Computed values

Formula; Symmetry; System; Method; Remark; Result
CaInCl3; No. 63; neutral Va_Cl (site 2 of 2), supercell of 30 atoms; r²SCAN+rVV10; -; "calculated widest gap near the Fermi level 2.282 eV; calculated gap between filled and empty levels 0.765 eV"
YCuSi; No. 194; (11-20)-oriented surface, 6.1-Å-thick slab; DFT-LDA; doubtful: it includes the strain energy of another functional's geometry; surface energy 1.9 J/m²
MgAg2TeSe4; No. 74; (110)-oriented surface, 8.3-Å-thick slab; BLYP; -; density of states within about 0.2 eV of the Fermi level 0.327 states/eV per atom
ScCuOS; No. 166; (11-20)-oriented surface, 3.6-Å-thick slab; DFT (PBEsol); -; ionization energy 5.0 eV